formula & space group & case & functional & E$_{f}$ [eV] \\
\hline
ScZr$_{6}$N$_{8}$ & Fm$\bar{3}$m & neutral V$_\text{N}$ (6-fold site), 30-atom cell, from the pure elements & MACE-MPA-0 (machine-learned potential) & 4.40 \\